DFT results

With B3LYP-D4/C-PCM with 12 explicit outer waters, we obtain for [Ru(C10H12N2O8)(H2O)]²⁻ dissolved in water (octahedral, singlet, ligand bound by 2 amine N and 3 carboxyl O; ligand, in any protonation state: ethylenediaminetetraacetate) a mean bond length from Ru to the ligand's amine N of 2.109 Å, a mean bond length from Ru to the ligand's carboxyl O of 2.110 Å, a mean bond length from Ru to water of 2.181 Å, a number of hydrogen bonds donated to the outer waters of 1 and a number of hydrogen bonds accepted from the outer waters of 10.